Calculated properties

With HSE06, we obtain for GaNa4Cl5 [C2/m] (+1% biaxial strain in the (001) plane) a calculated smallest direct gap of 4.917 eV, an E_strained − E_unstrained of 0.442 meV per atom and an average in-plane normal stress (+ tensile, − compressive) of 0.438 GPa.